DFT results

compound, space group, case, method, remark, specific surface energy [J/m²]
ScZr4In5, P4/mmm, "(101) surface, 9.3 Å film", r²SCAN, -, 1.5
intermetallic Ti₆IrCo, "I4/mmm, #139", "(100) facet, film 4.3 angstroms in thickness", r²SCAN, -, 2.0
CdMgSSe, "Pmn2₁, #31", "(100) facet, film 4.2 angstroms in thickness", r²SCAN+rVV10, doubtful: it includes the strain energy of another functional's geometry, 0.5
CdGePAs, "Cc, #9", "(010) facet, film 4.1 angstroms in thickness", LDA, doubtful: it includes the strain energy of another functional's geometry, 0.6
intermetallic CoNi, "P6̄m2, #187", "(112̄0) facet, film 4.9 angstroms in thickness", PBEsol, -, 2.9
intermetallic TiMo₂Al, "F4̄3m, #216", "(110) facet, film 8.8 angstroms in thickness", PET-OMat-S (machine-learned potential), -, 2.0
intermetallic TaAu₂Cu, "P4mm, #99", "(110) facet, film 6.1 angstroms in thickness", EAM (force field), -, 1.4
LaTa2Fe3, P4/mmm, "(110) surface, 4.3 Å film", r²SCAN+rVV10, doubtful: the reference from which the result counts may be unsound, 1.7